Within r2SCAN+rVV10, Nb_3 on unpassivated Si(100) p(2×2) (buckled-dimer reconstruction) (remark: this method missed its lab check; reactions weren't searched for, so a lower one may exist) is found to have an energy of the surface-bond-breaking configuration relative to the lowest-energy intact configuration of -0.12 eV.